PBEsol run on Ti3Mo2Ni [P4/mmm], neutral missing Ni atom (V_{Ni}), 24 atoms per supercell finished: DOS near EF (about ±0.4 eV) = 1.174 states/eV per atom